{"compound": "Co4MnNi3", "space_group": "P-4m2, #115", "system": "+2% [001] uniaxial strain, lateral dimensions fixed", "method": "MEAM (force field)", "energy relative to the unstrained cell [meV/atom]": 3.562, "uniaxial stress, positive in tension [GPa]": 5.029}
{"compound": "LaSSeTl", "space_group": "R3m, #160", "method": "PBE", "mean electron mass [electron masses]": 0.83}